DFT results

## Ge7Si (space group P3m1, #156), neutral Ge monovacancy (V_Ge) (site 6 of 7), 32 atoms per supercell
GGA-PBE results
mean outward shift of the defect site's first shell of neighbours: -0.239 Å
largest shift of a host atom: 0.258 Å

## Sr4SSe3(10-10) slab (space group R-3m, #166), thickness t = 6.3 Å
GGA-PBEsol results
surface energy: 0.95 J/m²

## HfZrN2 (space group P-6m2), (11-20) surface, 4.7 Å film
GGA-PBEsol results
surface energy: 2.81 J/m²

## Pb2Cs2BrCl5 (space group I4/mmm, #139)
PBE+D3(BJ) results
volume: 37.3 Å³ per atom